Calculated properties

Sr2Mg2CdAgSn4 (#21) by MS-PBEl → V/N 27.5 Å³/atom
Al3PAs2 (#119) by DFT-PBEsol → transverse acoustic velocity vT in polycrystalline form 3.565 km s⁻¹, θD from the mean sound velocity 421.4 K
HfRh2Co (P4/mmm) by DFT-PBEsol (remark: without LO-TO splitting) → top zone-centre optical mode 227 cm-1
Ba2MgIn3 (#8) by hybrid DFT (HSE06) → incompressibility 31 GPa
CsRbAu2Te2Se4 (#5), +1% [100] uniaxial strain, lateral dimensions fixed by DFT-PBEsol → strain energy per atom 0.380 meV atom⁻¹, uniaxial normal stress (compression negative) 0.383 GPa
In3AlP2As2 (#160) by RS-DDH → calculated band gap 1.07 eV
Ir2PtZn4 (#65) by r2SCAN+SOC → V/N 15.0 Å³/atom
BaSr2Zn3O6 (#5) by AM05 → enthalpy of mixing ΔH_mix from the P3121 end members BaZnO2 and SrZnO2 0.563 meV atom⁻¹
Rb2AuAgTe2 (#12) by DFT (r2SCAN) → CBM effective mass 0.39 mₑ
La2LuAlS6 (#146) by optB88-vdW → CBM effective mass 0.77 mₑ
K2MgH3F (Immm), at 1.5 GPa by hybrid DFT (HSE06) → calculated band gap 4.78 eV
CaGeTe2 (#12) by DD-r2SCANH → calculated band gap 2.14 eV